Simulation summary

r2SCAN predicts that Sr4HfN4 (P-1, triclinic) has a bulk modulus of 77 GPa. G0W0 from r2SCAN gives Fe2Se3S (Pc) an electron energy at the onset of rapid impact ionization from G0W0 of 2.3 eV, a G0W0 onset of fast hole-initiated impact ionisation of 2.8 eV, a G_0W_0 lifetime τe at E − E_CBM = 15 eV of 0.52 fs and a calculated Eg (G0W0, as used in the ionization rates) of 1.00 eV. r2SCANh, of the electrons alone, at long wavelengths gives TiWO5 (P-1, triclinic) a birefringence Δn of 0.225 and a refraction index of 2.369. r2SCAN+U predicts that La2Cu2O5 (P-1, triclinic) (temperature: 300) (remark: without scattering by spins) has a lattice thermal conductivity along the most conductive direction at 300 K (BTE, r2SCAN+U) of 2.34 W/mK, a r2SCAN+U BTE mean phonon thermal conductivity at 300 K neglecting phonon-isotope scattering of 1.99 W/mK, a lattice thermal conductivity along the a axis at 300 K from the Boltzmann transport equation with r2SCAN+U of 1.93 W/mK, a lattice thermal conductivity along the b axis at 300 K (BTE, r2SCAN+U) of 2.29 W/mK and a κph ∥ c (300 K, BTE, r2SCAN with Hubbard U) of 1.78 W/mK.